Compound & Symmetry & Case & Theory & Remark & Result \\
\hline
zinc-blende SiGe & F-43m & C on Si's site next to a vacancy of Si, an ordered alloy & r2SCAN & C_Si–v_Si(-2) can rearrange into a lower defect; C_Si–v_Si can rearrange into a lower defect & transition level above valence band (-1/-2) 0.53 eV \\
trigonal mercury cadmium telluride HgCdTe2 & P3m1, no. 156 & N on the Te site (N_Te), position 1a, x/a = 0, y/b = 0, z/c = 0.37 & r2SCAN+rVV10 with HSE06 band edges & - & transition level above valence band (0/-1) 0.04 eV; transition level below conduction band (0/-1) 0.57 eV \\
orthorhombic C5H5AgClN3O3 & P2_12_12, no. 18 & H vacancy defect (Vac_H), Wyckoff site 4c, atomic coordinates 0.26, 0.53, 0.7 & r2SCAN+rVV10 with HSE06 band edges & - & transition level above valence band (0/-1) 1.81 eV; transition level below conduction band (0/-1) 1.91 eV \\
tungstenite (WS2) & P6_3/mmc, no. 194 & N on the S site (N_S) & r2SCAN+rVV10 with HSE06 band edges & - & transition level above valence band (0/-1) 0.29 eV; transition level below conduction band (0/-1) 1.37 eV \\
monoclinic HfO2 & P21/c & C on O's site next to Nb on Hf's site & HSE06 & - & transition level above valence band (+4/+3) 2.18 eV; transition level below conduction band (+4/+3) 3.51 eV; transition level above valence band (+3/+2) 2.55 eV; transition level below conduction band (+3/+2) 3.14 eV; transition level above valence band (+2/-1) 2.66 eV; transition level below conduction band (+2/-1) 3.03 eV \\
orthorhombic BiSbSe3 & - & Bi-on-Sb antisite (Bi_Sb) & HSE06 & further charges may be stable & transition level above valence band (+2/0) 0.11 eV; transition level below conduction band (+2/0) 1.22 eV \\
tetragonal zinc gallium sulfide ZnGa2S4 & P-42m, no. 111 & Ga interstitial (Ga_i) & r2SCAN with HSE06 band edges & - & transition level above valence band (+3/+1) 1.97 eV; transition level below conduction band (+3/+1) 1.20 eV; transition level above valence band (+1/0) 2.77 eV; transition level below conduction band (+1/0) 0.40 eV; transition level above valence band (0/-1) 3.02 eV; transition level below conduction band (0/-1) 0.15 eV \\
monoclinic sodium scandium fluoride Na3ScF6 & P2_1/c, no. 14 & Sc interstitial (Sc_i) & r2SCAN with HSE06 band edges & - & transition level above valence band (0/-1) 8.82 eV; transition level below conduction band (0/-1) 0.51 eV \\
α-Y2TiO5 & - & Zr on the Y site (Zr_Y), Wyckoff site 4c, atomic coordinates 0.14, 0.25, 0.56 & HSE06 & further charges may be stable & transition level above valence band (+1/0) 4.38 eV; transition level below conduction band (+1/0) 0.81 eV \\
Ag2ZnSiS4 & Pc & Sr on Ag's site, site 2a at 0 0.15 0 & r2SCAN with HSE06 band edges & - & transition level above valence band (+1/0) 2.91 eV; transition level below conduction band (+1/0) 0.04 eV \\
orthorhombic potassium sodium telluride KNaTe & Pnma, no. 62 & Mg on the Na site (Mg_Na) & HSE06 & further charges may be stable & transition level above valence band (+1/0) 2.84 eV; transition level below conduction band (+1/0) 0.06 eV \\
orthorhombic KNa2BO3 & Pmmn, no. 59 & Pm on the Na site (Pm_Na) & HSE06 & further charges may be stable; 4f levels left out & transition level above valence band (+2/+1) 3.57 eV; transition level below conduction band (+2/+1) 1.10 eV; transition level above valence band (+1/0) 4.42 eV; transition level below conduction band (+1/0) 0.25 eV \\
orthorhombic Ba2SiO4 & Pnma & Pm on Ba's site, site 4c at 0.01 0.25 0.19 & HSE06 & 4f levels left out & transition level above valence band (+1/0) 5.79 eV; transition level below conduction band (+1/0) 0.63 eV; transition level above valence band (-2/-3) 6.12 eV; transition level below conduction band (-2/-3) 0.30 eV \\
orthorhombic LaScO3 & Pnma, no. 62 & La vacancy defect (Vac_La) & HSE06 & - & transition level above valence band (+3/+2) 0.51 eV; transition level below conduction band (+3/+2) 5.34 eV; transition level above valence band (+2/+1) 0.64 eV; transition level below conduction band (+2/+1) 5.21 eV; transition level above valence band (+1/-3) 1.31 eV; transition level below conduction band (+1/-3) 4.53 eV \\
keutschite (AgCu2AsS4) & - & N on the S site (N_S) & r2SCAN with HSE06 band edges & - & transition level above valence band (0/-1) 0.04 eV; transition level below conduction band (0/-1) 1.16 eV \\
rhombohedral Al4C3 & - & Be on the Al site (Be_Al), Wyckoff site 6c, atomic coordinates 0, 0, 0.29 & HSE06 & - & transition level above valence band (0/-1) 0.09 eV; transition level below conduction band (0/-1) 2.07 eV \\
monoclinic hafnium zirconium oxide HfZrO4 & Pc, no. 7 & W on the Hf site adjacent to an O vacancy defect (W_Hf–Vac_O), ordered alloy structure & HSE06 & - & transition level above valence band (+4/+3) 2.99 eV; transition level below conduction band (+4/+3) 2.59 eV; transition level above valence band (+3/+2) 3.24 eV; transition level below conduction band (+3/+2) 2.34 eV; transition level above valence band (+2/+1) 3.39 eV; transition level below conduction band (+2/+1) 2.20 eV \\
α-quartz GeO2 & P3_121, no. 152 & N on the O site adjacent to Si on the Ge site (N_O–Si_Ge) & PBE0 & the host may rearrange around N_O–Si_Ge(+2) & transition level above valence band (+2/+1) 1.49 eV \\
monoclinic Ti(SeO3)2 & P2_1/c, no. 14 & F on the O site (F_O), 4e site (0.1, 0.05, 0.75) & HSE06 & - & transition level above valence band (+1/0) 3.02 eV; transition level below conduction band (+1/0) 1.00 eV; transition level above valence band (0/-1) 3.13 eV; transition level below conduction band (0/-1) 0.90 eV \\
wurtzite GaN & P63mc & O on N's site next to interstitial H & HSE06 & - & transition level above valence band (+2/0) 2.09 eV; transition level below conduction band (+2/0) 1.11 eV \\
monoclinic C20H4F10O6 & P2_1/c, no. 14 & S on the F site (S_F), 4e site (0.46, 0.09, 0.85) & r2SCAN+rVV10 with HSE06 band edges & - & transition level above valence band (+1/0) 0.01 eV; transition level below conduction band (+1/0) 4.64 eV; transition level above valence band (0/-1) 2.58 eV; transition level below conduction band (0/-1) 2.08 eV \\
monoclinic ZrO2 & - & Ti on the Zr site adjacent to Y on the Zr site (Ti_Zr–Y_Zr) & HSE06 & the host may rearrange around Ti_Zr–Y_Zr(+1) & transition level above valence band (+1/0) 0.32 eV; transition level below conduction band (+1/0) 4.89 eV \\
Hg3CdS4 & I-42m & interstitial H & DD-RSH-CAM & - & transition level above valence band (+1/0) 0.99 eV; transition level below conduction band (+1/0) 0.00 eV \\
tetragonal CuAlGeS4 & I-4, no. 82 & Al-on-Cu antisite (Al_Cu) & r2SCAN with HSE06 band edges & - & transition level above valence band (0/-1) 2.33 eV; transition level below conduction band (0/-1) 0.64 eV; transition level above valence band (-1/-2) 2.72 eV; transition level below conduction band (-1/-2) 0.25 eV \\
Lu3B5O12 & Pmna & Mg on Lu's site, site 8i at 0.14 0.0 0.31 & HSE06 & further charges may be stable & transition level above valence band (0/-1) 0.64 eV; transition level below conduction band (0/-1) 6.53 eV \\
rhombohedral Ca3(BO3)2 & R-3c, no. 167 & N on the O site (N_O) & HSE06 & - & transition level above valence band (+2/+1) 0.45 eV; transition level below conduction band (+2/+1) 6.31 eV; transition level above valence band (+1/0) 0.87 eV; transition level below conduction band (+1/0) 5.89 eV; transition level above valence band (0/-1) 2.77 eV; transition level below conduction band (0/-1) 3.98 eV \\
Sr2(CN2)Cl2 & C2/m & Cl vacancy & DD-RSH-CAM & further charges may be stable & transition level above valence band (+1/0) 4.89 eV; transition level below conduction band (+1/0) 2.23 eV; transition level above valence band (0/-1) 5.90 eV; transition level below conduction band (0/-1) 1.22 eV \\
O'-form P2O5 & - & O vacancy defect (Vac_O), 8d: 0.13, 0.0, 0.29 & DD-RSH-CAM & - & transition level above valence band (+2/0) 4.87 eV; transition level below conduction band (+2/0) 5.35 eV; transition level above valence band (0/-2) 6.95 eV; transition level below conduction band (0/-2) 3.28 eV \\
monoclinic barium lanthanum niobium oxide Ba2LaNbO6 & C2/m, no. 12 & Nb vacancy defect (Vac_Nb) & DD-RSH-CAM & - & transition level above valence band (-3/-5) 3.14 eV; transition level below conduction band (-3/-5) 2.60 eV \\
tetragonal magnesium cadmium tin arsenide MgCdSn2As4 & I-4, no. 82 & In on the Cd site (In_Cd) & r2SCAN+rVV10 with HSE06 band edges & further charges may be stable & transition level above valence band (+1/0) 0.83 eV; transition level below conduction band (+1/0) 0.01 eV \\
tetragonal silver copper gallium selenide AgCuGa2Se4 & I-4, no. 82 & Se vacancy defect (Vac_Se) & HSE06 & - & transition level above valence band (+2/0) 0.37 eV; transition level below conduction band (+2/0) 0.94 eV; transition level above valence band (0/-1) 1.27 eV; transition level below conduction band (0/-1) 0.04 eV \\
monoclinic calcium gallium phosphide Ca3Ga2P4 & C2/c, no. 15 & O on the P site (O_P), at (0.15, 0.09, 0.94), Wyckoff 8f & HSE06 & further charges may be stable & transition level above valence band (+1/-1) 0.98 eV; transition level below conduction band (+1/-1) 0.70 eV \\